Relaxed structures from a DFT study of these cases:
- a Ga dangling bond (backed by three N) with added F near the interface of Si3N4 on the polar faces of GaN
- a Ga dangling bond (backed by three N) near the interface of Si3N4 on the polar faces of GaN

They can include metastable forms and reference structures, such as a clean host or a free molecule. Learned potentials proposed many of the starting structures, and made any amorphous part.

A periodic cell (FGa75H20N146Si50, charge +1, net moment 1 μB), relaxed in r2SCAN:
292
Lattice="11.4786 0 0 -0.4415 11.4701 0 -0.2932 -0.2245 23.9293" pbc="T T T"
H 7.239 10.301 0.022
N 10.163 1.232 0.445
N 0.036 6.63 0.546
N 9.187 4.405 0.689
N 6.994 1.968 0.794
N 3.842 2.716 0.842
N 0.763 3.568 0.84
N 6.135 4.983 0.768
N 2.171 8.859 0.825
N 10.54 9.636 0.778
N 4.304 11.093 0.783
N 1.687 0.44 0.88
N 3.057 5.777 0.896
N 8.304 7.356 0.925
N 5.266 8.08 0.89
N 7.418 10.405 1.01
Ga 8.737 2.501 1.253
Ga 10.132 7.841 1.346
Ga 9.232 10.973 1.315
Ga 6.534 0.276 1.448
Ga 0.389 1.692 1.368
Ga 5.698 3.174 1.412
Ga 10.95 4.878 1.423
Ga 4.767 6.266 1.417
Ga 1.775 7.039 1.371
Ga 0.839 10.172 1.383
Ga 3.391 0.906 1.463
Ga 2.58 4.073 1.472
Ga 7.85 5.562 1.463
Ga 3.921 9.339 1.492
Ga 7.001 8.616 1.558
N 0.357 1.742 3.339
N 8.797 2.505 3.269
N 10.969 4.833 3.341
N 1.694 7.09 3.35
N 10.107 7.846 3.307
N 9.221 10.938 3.294
N 6.534 0.197 3.399
N 3.475 0.948 3.408
N 5.655 3.261 3.369
N 2.571 4.004 3.41
N 7.875 5.55 3.381
N 4.814 6.317 3.383
N 3.911 9.364 3.409
N 0.817 10.124 3.354
N 7.003 8.612 3.461
Ga 1.682 0.45 3.99
Ga 10.089 1.236 3.991
Ga 7.013 1.996 3.96
Ga 3.904 2.735 4.03
Ga 0.802 3.511 4.002
Ga 9.21 4.268 3.982
Ga 6.104 5.029 4.022
Ga 3.026 5.808 3.988
Ga -0.053 6.603 4.017
Ga 8.352 7.336 4.017
Ga 2.125 8.863 4.02
Ga 10.53 9.646 3.971
Ga 7.456 10.426 4.004
Ga 5.231 8.084 4.058
Ga 4.348 11.155 4.056
N 7.005 1.986 5.929
N 9.215 4.276 5.932
N 3.022 5.804 5.95
N 10.53 9.644 5.929
N 1.688 0.455 5.961
N 10.092 1.222 5.955
N 3.902 2.742 5.979
N 0.81 3.509 5.956
N 6.114 5.032 5.963
N -0.065 6.582 5.963
N 8.344 7.344 5.957
N 5.226 8.093 5.991
N 2.131 8.872 5.967
N 7.453 10.412 5.955
N 4.344 11.156 5.998
Ga 6.561 0.206 6.598
Ga 3.45 0.963 6.616
Ga 0.379 1.729 6.62
Ga 8.76 2.494 6.578
Ga 5.674 3.243 6.593
Ga 2.578 4.022 6.599
Ga 10.978 4.789 6.588
Ga 7.884 5.553 6.563
Ga 4.784 6.298 6.603
Ga 1.713 7.084 6.595
Ga 10.103 7.877 6.6
Ga 7.004 8.623 6.577
Ga 3.895 9.368 6.612
Ga 0.808 10.145 6.614
Ga 9.215 10.905 6.601
N 8.752 2.499 8.529
N 5.665 3.235 8.546
N 10.99 4.79 8.543
N 7.879 5.564 8.502
N 1.719 7.083 8.539
N 6.996 8.624 8.521
N 6.55 0.191 8.56
N 3.452 0.964 8.572
N 0.387 1.725 8.601
N 2.579 4.016 8.562
N 4.787 6.285 8.552
N 10.109 7.902 8.551
N 3.892 9.353 8.552
N 0.816 10.139 8.585
N 9.213 10.9 8.56
Ga 9.202 4.299 9.126
Ga -0.055 6.601 9.139
Ga 8.334 7.353 9.121
Ga 5.235 8.08 9.141
Ga 10.067 1.221 9.166
Ga 6.991 1.975 9.186
Ga 3.899 2.745 9.214
Ga 0.832 3.52 9.224
Ga 6.129 5.015 9.158
Ga 3.014 5.797 9.202
Ga 2.135 8.855 9.223
Ga 7.444 10.393 9.189
Ga 4.323 11.136 9.175
Ga 1.717 0.428 9.257
Ga 10.545 9.677 9.282
N 8.346 7.374 11.037
N 10.041 1.238 11.105
N 9.197 4.337 11.051
N 6.142 4.98 11.114
N -0.058 6.63 11.06
N 5.246 8.041 11.08
N 4.28 11.088 11.113
N 1.725 0.415 11.244
N 6.993 1.956 11.157
N 3.897 2.749 11.177
N 3.005 5.792 11.158
N 2.144 8.829 11.183
N 7.434 10.391 11.158
N 0.829 3.525 11.25
N 10.554 9.742 11.317
Ga 6.48 0.149 11.715
Ga 0.347 1.692 11.672
Ga 8.771 2.564 11.699
Ga 10.952 4.869 11.657
Ga 7.874 5.621 11.716
Ga 4.801 6.248 11.706
Ga 10.091 7.897 11.732
Ga 7.001 8.585 11.702
Ga 3.932 9.278 11.749
Ga 5.672 3.211 11.768
Ga 1.673 7.049 11.816
Ga 3.491 0.951 11.867
Ga 2.614 4.038 11.914
Ga 9.132 11 11.881
Ga 0.922 10.1 12.015
H 3.711 1.094 13.442
F 0.056 1.293 13.427
N 6.116 -0.008 13.551
N 8.94 2.944 13.553
N 10.79 5.192 13.588
N 8.076 5.769 13.636
N 5.005 6.093 13.61
N 10.001 7.81 13.63
N 6.984 8.275 13.594
N 1.413 7.101 13.746
N 4.061 8.671 13.745
N 2.978 4.246 13.826
N 9.035 -0.026 13.93
N 5.593 3.12 13.886
H -0.025 4.517 14.002
N 1.561 9.793 13.961
H 6.573 3.367 14.082
Si 9.145 4.563 14.086
H 4.264 9.61 14.125
Si 8.403 7.413 14.153
Si 5.498 7.609 14.2
Si -0.219 6.825 14.27
Si 4.599 4.637 14.38
H 0.451 2.619 14.48
Si 2.388 8.324 14.487
H 9.348 10.957 14.47
Si 5.651 1.319 14.589
Si 6.978 11.151 14.618
Si 8.865 1.694 14.706
N 0.547 3.388 15.149
N 7.286 1.354 15.288
Si 2.151 3.914 15.299
Si 0.897 10.589 15.253
N 1.55 0.786 15.54
N 10.675 10.642 15.682
N 9.204 4.325 15.754
N 4.677 0.475 15.905
N 10.097 1.829 15.934
N 3.349 2.76 15.877
N 5.7 7.637 15.91
N 8.473 7.85 15.859
N 6.593 10.16 15.93
N -0.383 6.783 16.019
N 4.732 4.829 16.104
Si 10.609 3.452 16.182
N 2.814 8.025 16.173
Si -0.092 0.799 16.282
Si 3.044 1.165 16.282
H 9.045 5.117 16.363
N 1.957 5.259 16.408
Si 7.045 8.576 16.449
Si 9.809 7.58 16.904
Si 4.384 7.925 16.905
N 1.287 10 16.893
Si 5.285 10.86 16.924
Si 4.565 3.348 17.003
H 6.443 2.06 17.076
Si 3.454 5.398 17.212
Si 0.497 5.751 17.164
Si -0.359 10.19 17.301
N 4.25 9.578 17.524
N 11.081 4.205 17.618
Si 2.513 9.157 17.608
N 5.711 2.355 17.729
H 6.819 6.036 17.844
N 2.619 1.347 17.934
N 10.304 8.91 17.945
N -0.123 0.31 18.012
N 9.405 6.428 18.095
N 4.074 6.696 18.109
N 6.864 0.113 18.177
N 3.503 3.996 18.2
N 7.091 8.758 18.16
H 1.984 0.641 18.285
H 8.768 2.128 18.628
N 0.611 6.743 18.596
Si 7.934 5.983 18.801
Si 7.382 10.351 18.887
Si 2.681 2.723 18.95
N 9.653 2.197 19.126
Si 10.07 3.878 19.06
Si 5.929 1.263 19.165
N 8.365 4.417 19.342
N 2.118 8.842 19.341
Si 10.373 0.677 19.422
Si 10.572 6.506 19.382
N 8.988 10.665 19.507
Si 10.118 9.289 19.649
Si 6.512 8.118 19.728
Si 4.287 6.273 19.836
Si 1.613 7.262 19.949
N 4.989 -0.071 19.958
N 1.307 3.02 19.972
N 3.824 2.297 20.129
N 10.939 4.97 20.083
N 5.434 4.894 20.169
N 2.574 5.852 20.275
N 7.507 6.852 20.255
N 9.907 7.765 20.326
N 4.903 7.918 20.282
N 6.649 9.748 20.324
N 6.41 2.466 20.378
Si 7.128 4.029 20.443
N 2.15 0.316 20.507
Si 1.134 4.648 20.619
N -0.018 9.881 20.602
Si 1.726 10.059 20.584
Si 3.783 0.733 20.799
Si 4.907 3.362 20.766
Si 4.79 9.73 20.811
N 10.995 0.929 21.14
Si 1.135 1.588 21.059
H -0.38 10.693 21.12
Si 8.702 7.367 21.479
H 0.175 8.228 21.528
N 0.714 7.362 21.568
N 3.145 9.875 21.68
Si 7.269 10.09 21.924
N 8.369 0.282 22.15
N 7.369 4.299 22.18
N 0.787 4.824 22.33
N 8.213 8.741 22.328
N 4.521 3.636 22.421
N 9.555 6.02 22.367
N 5.537 10.142 22.412
H 7.567 0.821 22.502
N 4.083 0.936 22.477
Si 9.807 1.256 22.501
N 1.676 2.288 22.548
N 10.126 3.031 22.523
H 5.499 6.118 22.566
Si -0.156 6.233 22.654
Si 8.975 4.393 22.843
Si 5.794 4.722 22.948
Si 0.382 3.346 23.047
Si 4.059 10.824 22.963
Si 3.435 2.402 23.05
H 1.936 8.628 23.732
H 10.169 9.393 23.686
H 7.955 7.287 23.844
H 5.014 7.912 23.8

A periodic cell (FGa75H20N146Si50), relaxed in r2SCAN:
292
Lattice="11.4786 0 0 -0.4415 11.4701 0 -0.2932 -0.2245 23.9293" pbc="T T T"
H 7.241 10.299 0.023
N 10.16 1.232 0.448
N 0.034 6.629 0.545
N 9.184 4.405 0.689
N 1.685 0.432 0.841
N 6.993 1.966 0.798
N 3.84 2.714 0.842
N 0.763 3.567 0.84
N 6.133 4.981 0.767
N 2.167 8.856 0.83
N 10.538 9.635 0.783
N 4.302 11.089 0.783
N 3.058 5.776 0.865
N 8.304 7.355 0.928
N 5.265 8.077 0.893
N 7.417 10.403 1.012
Ga 8.737 2.5 1.254
Ga 10.135 7.838 1.347
Ga 9.231 10.971 1.317
Ga 6.529 0.273 1.447
Ga 0.404 1.679 1.36
Ga 5.692 3.172 1.409
Ga 10.951 4.875 1.421
Ga 4.753 6.26 1.415
Ga 1.784 7.028 1.366
Ga 0.841 10.182 1.385
Ga 3.372 0.901 1.455
Ga 2.584 4.086 1.466
Ga 7.846 5.56 1.463
Ga 3.917 9.336 1.491
Ga 6.998 8.613 1.559
N 0.354 1.74 3.337
N 8.794 2.504 3.271
N 10.966 4.831 3.341
N 10.105 7.844 3.31
N 9.219 10.936 3.296
N 6.532 0.195 3.4
N 3.473 0.946 3.405
N 5.653 3.259 3.369
N 2.569 4.001 3.408
N 7.874 5.548 3.382
N 4.813 6.315 3.385
N 1.691 7.087 3.352
N 3.909 9.361 3.41
N 0.814 10.121 3.359
N 7.001 8.61 3.463
Ga 1.68 0.448 3.987
Ga 10.089 1.235 3.99
Ga 7.01 1.994 3.959
Ga 3.9 2.733 4.027
Ga 0.801 3.508 3.998
Ga 9.21 4.267 3.983
Ga 6.101 5.028 4.022
Ga 3.023 5.805 3.985
Ga -0.053 6.6 4.017
Ga 8.35 7.334 4.018
Ga 2.121 8.859 4.019
Ga 10.529 9.644 3.973
Ga 7.454 10.425 4.005
Ga 5.228 8.081 4.059
Ga 4.343 11.154 4.053
N 7.002 1.984 5.929
N 9.213 4.274 5.934
N 3.019 5.801 5.95
N 10.524 9.642 5.932
N 1.685 0.453 5.96
N 10.088 1.22 5.955
N 3.899 2.742 5.977
N 0.806 3.508 5.954
N 6.112 5.03 5.963
N -0.068 6.579 5.964
N 8.341 7.342 5.959
N 5.225 8.091 5.992
N 2.129 8.869 5.967
N 7.45 10.41 5.956
N 4.342 11.154 5.996
Ga 6.558 0.205 6.599
Ga 3.448 0.963 6.613
Ga 0.375 1.729 6.618
Ga 8.757 2.492 6.582
Ga 5.67 3.242 6.593
Ga 2.574 4.02 6.602
Ga 10.977 4.785 6.593
Ga 7.881 5.551 6.566
Ga 4.781 6.296 6.603
Ga 1.71 7.081 6.597
Ga 10.1 7.873 6.603
Ga 7.001 8.622 6.58
Ga 3.892 9.367 6.612
Ga 0.805 10.143 6.613
Ga 9.212 10.905 6.605
N 8.749 2.498 8.532
N 5.662 3.235 8.544
N 10.991 4.784 8.547
N 7.877 5.562 8.503
N 1.715 7.081 8.538
N 6.993 8.624 8.524
N 6.547 0.19 8.56
N 3.451 0.964 8.565
N 0.382 1.723 8.595
N 2.572 4.013 8.563
N 4.784 6.283 8.55
N 10.107 7.898 8.552
N 3.889 9.351 8.552
N 0.811 10.136 8.581
N 9.209 10.901 8.565
Ga 9.201 4.298 9.132
Ga -0.056 6.595 9.145
Ga 8.332 7.35 9.126
Ga 5.231 8.077 9.145
Ga 1.714 0.429 9.246
Ga 10.067 1.222 9.175
Ga 6.986 1.976 9.189
Ga 3.895 2.747 9.219
Ga 0.83 3.51 9.241
Ga 6.126 5.014 9.163
Ga 3.01 5.794 9.207
Ga 2.13 8.853 9.224
Ga 7.44 10.393 9.196
Ga 4.319 11.136 9.174
Ga 10.54 9.674 9.284
N 8.343 7.374 11.04
N 10.04 1.243 11.115
N 9.195 4.338 11.052
N 6.138 4.981 11.114
N -0.059 6.62 11.063
N 5.242 8.041 11.081
N 4.277 11.088 11.11
N 1.726 0.414 11.215
N 6.985 1.957 11.156
N 3.891 2.751 11.173
N 2.999 5.79 11.151
N 2.137 8.831 11.181
N 7.429 10.395 11.165
N 0.823 3.501 11.266
N 10.545 9.738 11.314
Ga 6.472 0.153 11.721
Ga 0.344 1.671 11.714
Ga 8.762 2.567 11.7
Ga 10.956 4.856 11.678
Ga 7.869 5.62 11.724
Ga 4.792 6.245 11.714
Ga 10.093 7.888 11.738
Ga 6.998 8.585 11.708
Ga 3.926 9.278 11.748
Ga 3.483 0.955 11.848
Ga 5.662 3.213 11.778
Ga 1.674 7.045 11.822
Ga 9.132 11.006 11.892
Ga 2.603 4.042 11.954
Ga 0.908 10.11 11.999
F 0.098 0.895 13.376
H 3.641 1.08 13.431
N 8.934 2.944 13.547
N 6.085 0.007 13.556
N 10.807 5.17 13.594
N 8.083 5.769 13.637
N 5.011 6.097 13.609
N 10.009 7.802 13.634
N 6.987 8.277 13.598
N 1.409 7.12 13.744
N 4.057 8.679 13.745
N 2.95 4.271 13.816
N 9 -0.015 13.93
N 5.573 3.124 13.872
H -0.033 4.44 14.033
N 1.554 9.808 13.952
H 6.546 3.382 14.085
Si 9.159 4.566 14.086
H 4.264 9.617 14.125
Si 8.409 7.41 14.153
Si 5.498 7.604 14.198
Si -0.21 6.8 14.269
Si 4.544 4.645 14.37
Si 2.384 8.33 14.481
H 9.308 10.965 14.459
Si 5.626 1.342 14.597
Si 6.949 11.166 14.62
H 1.406 1.422 14.694
Si 8.833 1.716 14.715
N 0.536 3.377 15.12
Si 0.863 10.569 15.235
N 7.255 1.367 15.293
Si 2.098 3.895 15.259
N 1.546 0.818 15.505
N 9.225 4.314 15.744
N 10.673 10.648 15.714
N 4.678 0.446 15.923
N 3.353 2.725 15.853
N 5.692 7.647 15.91
N 8.48 7.86 15.86
N 6.596 10.165 15.933
N 10.027 1.829 15.968
N -0.377 6.779 16.019
Si 10.676 3.452 16.123
N 4.725 4.822 16.096
N 2.799 8.074 16.178
Si -0.204 0.804 16.336
Si 3.096 1.167 16.338
H 9.066 5.094 16.366
N 1.975 5.274 16.4
Si 7.046 8.578 16.445
Si 9.822 7.578 16.897
Si 4.377 7.924 16.909
N 1.335 10.126 16.888
Si 5.297 10.852 16.936
Si 4.536 3.337 16.979
H 6.427 2.062 17.074
Si 3.455 5.387 17.204
Si 0.505 5.718 17.15
Si -0.326 10.205 17.331
N 4.264 9.575 17.545
N 11.062 4.193 17.616
Si 2.526 9.193 17.595
N 5.691 2.352 17.725
H 6.809 6.05 17.841
N 10.349 8.909 17.948
N -0.139 0.32 18.03
N 2.6 1.333 17.951
N 9.397 6.441 18.092
N 4.074 6.693 18.103
N 6.87 0.117 18.183
N 3.498 3.994 18.201
N 7.095 8.763 18.158
H 2.112 0.577 18.404
H 8.792 2.115 18.569
N 0.606 6.729 18.59
Si 7.928 5.988 18.793
Si 2.673 2.732 18.946
Si 7.384 10.352 18.89
Si 10.061 3.876 19.042
N 9.631 2.192 19.142
Si 5.926 1.271 19.158
N 8.353 4.421 19.33
N 2.097 8.858 19.32
Si 10.569 6.498 19.373
Si 10.356 0.683 19.452
N 8.991 10.659 19.51
Si 6.507 8.119 19.724
Si 10.123 9.284 19.652
Si 4.28 6.273 19.827
Si 1.606 7.262 19.93
N 4.982 -0.067 19.954
N 1.297 3.021 19.97
N 3.809 2.299 20.134
N 10.921 4.964 20.082
N 5.43 4.898 20.171
N 2.57 5.859 20.273
N 7.502 6.855 20.252
N 9.905 7.762 20.322
N 4.898 7.921 20.275
N 6.646 9.749 20.323
N 6.401 2.47 20.375
Si 7.12 4.033 20.436
N 2.146 0.315 20.515
Si 1.119 4.65 20.612
N -0.021 9.884 20.608
Si 1.723 10.059 20.588
Si 3.781 0.738 20.802
Si 4.898 3.366 20.76
Si 4.787 9.732 20.807
N 10.992 0.932 21.15
Si 1.134 1.595 21.062
H -0.383 10.69 21.133
Si 8.698 7.367 21.474
H 0.168 8.227 21.524
N 0.711 7.364 21.563
N 3.143 9.871 21.677
Si 7.265 10.09 21.923
N 8.367 0.282 22.149
N 7.367 4.299 22.176
N 0.777 4.827 22.324
N 8.212 8.743 22.325
N 4.521 3.634 22.42
N 9.55 6.024 22.369
N 5.533 10.143 22.409
H 7.562 0.825 22.488
N 4.081 0.934 22.479
Si 9.803 1.259 22.511
N 1.679 2.298 22.544
N 10.123 3.032 22.527
H 5.499 6.119 22.568
Si -0.158 6.236 22.65
Si 8.972 4.395 22.84
Si 5.791 4.721 22.946
Si 0.384 3.351 23.047
Si 4.054 10.822 22.963
Si 3.432 2.404 23.05
H 1.931 8.627 23.738
H 10.171 9.393 23.691
H 7.957 7.282 23.846
H 5.01 7.905 23.803

A periodic cell (FGa75H20N146Si50), relaxed in HSE06:
292
Lattice="11.4786 0 0 -0.4415 11.4701 0 -0.2932 -0.2245 23.9293" pbc="T T T"
H 7.245 10.295 0.02
N 10.162 1.231 0.442
N 0.029 6.63 0.538
N 9.185 4.406 0.683
N 6.994 1.965 0.812
N 3.839 2.713 0.837
N 0.762 3.567 0.833
N 6.134 4.982 0.765
N 2.166 8.857 0.836
N 10.538 9.636 0.789
N 4.304 11.085 0.774
N 1.685 0.432 0.855
N 3.056 5.776 0.881
N 8.306 7.357 0.927
N 5.265 8.077 0.899
N 7.417 10.4 1.007
Ga 8.738 2.5 1.253
Ga 9.23 10.971 1.318
Ga 6.53 0.27 1.447
Ga 0.404 1.681 1.36
Ga 5.692 3.173 1.409
Ga 10.952 4.875 1.415
Ga 4.753 6.26 1.419
Ga 1.781 7.029 1.367
Ga 10.134 7.84 1.352
Ga 0.84 10.182 1.394
Ga 3.376 0.9 1.453
Ga 2.583 4.083 1.466
Ga 7.847 5.562 1.46
Ga 3.917 9.336 1.494
Ga 6.999 8.613 1.563
N 0.353 1.741 3.336
N 8.796 2.505 3.269
N 10.966 4.832 3.336
N 10.104 7.845 3.312
N 9.217 10.937 3.296
N 6.532 0.193 3.398
N 3.474 0.946 3.403
N 5.653 3.26 3.368
N 2.568 3.999 3.408
N 7.874 5.549 3.379
N 4.815 6.315 3.388
N 1.689 7.088 3.352
N 3.909 9.362 3.412
N 0.813 10.121 3.365
N 7.002 8.61 3.464
Ga 1.681 0.45 3.985
Ga 10.089 1.236 3.991
Ga 7.01 1.994 3.956
Ga 3.9 2.733 4.026
Ga 0.8 3.509 3.998
Ga 9.21 4.267 3.982
Ga 6.102 5.028 4.022
Ga 3.022 5.805 3.981
Ga -0.055 6.601 4.018
Ga 8.35 7.333 4.021
Ga 2.121 8.859 4.022
Ga 10.527 9.645 3.976
Ga 7.453 10.425 4.008
Ga 5.228 8.081 4.061
Ga 4.344 11.155 4.055
N 7.003 1.984 5.926
N 9.211 4.274 5.932
N 3.019 5.803 5.946
N 10.523 9.643 5.932
N 1.684 0.455 5.959
N 10.088 1.22 5.954
N 3.9 2.741 5.974
N 0.805 3.509 5.953
N 6.113 5.03 5.962
N -0.07 6.582 5.963
N 8.34 7.342 5.96
N 5.225 8.092 5.993
N 2.128 8.871 5.969
N 7.45 10.411 5.956
N 4.343 11.155 5.996
Ga 6.559 0.205 6.602
Ga 3.448 0.962 6.613
Ga 0.373 1.729 6.619
Ga 8.756 2.491 6.582
Ga 5.672 3.24 6.592
Ga 2.576 4.021 6.595
Ga 10.974 4.788 6.589
Ga 7.881 5.551 6.567
Ga 4.781 6.296 6.601
Ga 1.709 7.081 6.594
Ga 10.099 7.877 6.607
Ga 7.001 8.624 6.583
Ga 3.893 9.368 6.612
Ga 0.802 10.144 6.614
Ga 9.21 10.905 6.608
N 8.748 2.496 8.531
N 5.663 3.233 8.543
N 10.985 4.791 8.541
N 7.876 5.563 8.503
N 4.785 6.284 8.548
N 1.713 7.081 8.536
N 6.994 8.626 8.526
N 6.548 0.191 8.561
N 3.451 0.963 8.565
N 0.379 1.726 8.595
N 2.576 4.016 8.554
N 10.104 7.905 8.555
N 3.889 9.353 8.551
N 0.806 10.136 8.582
N 9.206 10.9 8.562
Ga 9.199 4.295 9.13
Ga -0.06 6.602 9.142
Ga 8.33 7.352 9.126
Ga 5.232 8.078 9.143
Ga 1.712 0.429 9.241
Ga 10.062 1.215 9.181
Ga 6.987 1.974 9.195
Ga 3.896 2.745 9.215
Ga 0.83 3.521 9.221
Ga 6.125 5.012 9.16
Ga 3.011 5.796 9.2
Ga 2.13 8.854 9.216
Ga 7.442 10.396 9.211
Ga 4.322 11.137 9.178
Ga 10.533 9.684 9.3
N 8.342 7.372 11.041
N 10.039 1.23 11.114
N 9.195 4.334 11.052
N 6.138 4.976 11.112
N 3 5.795 11.148
N -0.065 6.629 11.062
N 5.242 8.038 11.079
N 4.277 11.088 11.11
N 1.716 0.414 11.213
N 6.988 1.957 11.161
N 3.892 2.75 11.169
N 0.826 3.526 11.236
N 2.141 8.828 11.174
N 7.427 10.393 11.171
N 10.538 9.749 11.328
Ga 6.474 0.153 11.741
Ga 0.344 1.692 11.655
Ga 8.771 2.555 11.707
Ga 10.95 4.864 11.655
Ga 7.87 5.617 11.717
Ga 4.796 6.243 11.708
Ga 10.087 7.902 11.734
Ga 6.997 8.588 11.704
Ga 3.929 9.278 11.74
Ga 5.663 3.207 11.779
Ga 1.67 7.047 11.812
Ga 3.477 0.951 11.859
Ga 2.609 4.043 11.927
Ga 0.911 10.104 11.976
Ga 9.106 11.019 11.995
H 3.601 1.076 13.432
F 0.132 1.305 13.422
N 6.057 0.002 13.57
N 8.968 2.938 13.553
N 10.803 5.186 13.592
N 8.094 5.761 13.631
N 5.012 6.08 13.605
N 9.999 7.811 13.637
N 6.982 8.258 13.593
N 1.399 7.121 13.739
N 4.061 8.661 13.739
N 2.945 4.264 13.807
N 8.982 0.006 13.874
N 5.576 3.118 13.886
N 1.578 9.8 13.944
H -0.012 4.518 14.006
H 6.547 3.377 14.095
Si 9.155 4.551 14.083
Si 8.4 7.401 14.145
H 4.274 9.599 14.111
Si 5.497 7.589 14.191
Si -0.219 6.821 14.263
Si 4.55 4.63 14.365
H 0.447 2.613 14.479
Si 2.393 8.319 14.472
Si 5.667 1.333 14.619
Si 8.884 1.624 14.648
Si 6.989 11.17 14.575
H 9.879 10.521 15.089
N 0.556 3.36 15.169
Si 0.968 10.596 15.24
N 7.293 1.361 15.296
Si 2.171 3.895 15.276
N 1.563 0.773 15.581
N 9.206 4.325 15.75
N 10.71 10.655 15.675
N 4.68 0.477 15.926
N 10.103 1.814 15.924
N 3.37 2.744 15.865
N 5.699 7.636 15.904
N 8.474 7.862 15.852
N 6.594 10.171 15.909
N -0.392 6.777 16.015
N 4.7 4.835 16.095
Si 10.601 3.445 16.168
N 2.81 8.032 16.166
Si -0.048 0.864 16.307
Si 3.068 1.183 16.314
H 9.067 5.12 16.356
N 1.942 5.243 16.406
Si 7.036 8.592 16.426
Si 9.8 7.564 16.895
Si 4.385 7.924 16.896
N 1.271 9.989 16.875
Si 5.293 10.862 16.906
Si 4.541 3.35 16.994
H 6.422 2.058 17.066
Si 3.437 5.395 17.203
Si 0.485 5.737 17.155
Si -0.344 10.188 17.342
N 4.245 9.577 17.511
N 11.062 4.204 17.611
Si 2.517 9.149 17.589
N 5.699 2.363 17.725
H 6.808 6.045 17.844
N 10.283 8.915 17.928
N -0.126 0.306 18.002
N 2.614 1.36 17.951
N 9.397 6.426 18.093
N 4.057 6.7 18.101
N 7.083 8.768 18.145
N 6.852 0.117 18.172
N 3.504 4.011 18.214
H 2.102 0.608 18.384
H 8.79 2.123 18.583
N 0.597 6.745 18.584
Si 7.926 5.985 18.799
Si 7.368 10.358 18.872
Si 2.684 2.739 18.953
Si 10.062 3.885 19.049
Si 5.915 1.276 19.149
N 9.655 2.199 19.11
N 8.358 4.422 19.342
N 2.106 8.846 19.322
Si 10.368 0.683 19.427
Si 10.566 6.506 19.376
N 8.982 10.672 19.491
Si 10.099 9.292 19.641
Si 6.503 8.123 19.711
Si 4.277 6.274 19.82
Si 1.6 7.263 19.931
N 4.983 -0.064 19.95
N 1.301 3.032 19.968
N 3.81 2.299 20.143
N 10.931 4.972 20.075
N 5.429 4.902 20.181
N 7.498 6.858 20.246
N 2.562 5.862 20.268
N 9.895 7.769 20.315
N 4.897 7.925 20.263
N 6.644 9.751 20.311
N 6.399 2.476 20.368
Si 7.114 4.04 20.44
N 2.143 0.317 20.505
Si 1.126 4.657 20.614
N -0.025 9.891 20.568
Si 1.724 10.061 20.57
Si 3.779 0.731 20.802
Si 4.901 3.364 20.766
Si 4.787 9.741 20.794
N 10.995 0.935 21.134
Si 1.137 1.603 21.053
H -0.381 10.703 21.086
N 0.694 7.361 21.544
Si 8.69 7.368 21.468
H 0.145 8.218 21.494
N 3.144 9.885 21.66
Si 7.264 10.09 21.911
N 8.374 0.276 22.147
N 7.366 4.299 22.175
N 0.773 4.829 22.321
N 8.203 8.741 22.316
N 4.524 3.63 22.422
N 9.545 6.024 22.359
N 5.533 10.146 22.394
H 7.57 0.821 22.476
N 4.075 0.933 22.477
Si 9.808 1.255 22.508
N 1.678 2.302 22.537
N 10.124 3.029 22.522
H 5.493 6.115 22.566
Si -0.169 6.233 22.644
Si 8.971 4.393 22.839
Si 5.791 4.718 22.945
Si 3.431 2.402 23.046
Si 0.381 3.351 23.042
Si 4.056 10.824 22.954
H 1.928 8.633 23.746
H 10.175 9.395 23.7
H 7.962 7.287 23.848
H 5.012 7.904 23.811
